| formula | case | functional | remark | segregation energy at the most stable site, relative to the most stable site in bulk W (negative = bound) [eV] |
|---|---|---|---|---|
| Cl at the (310)[001] Σ5 STGB of bcc W | 1.26 solutes per nm² of boundary | PBEsol | the same calculation in r2SCAN missed its lab check | -2.04 |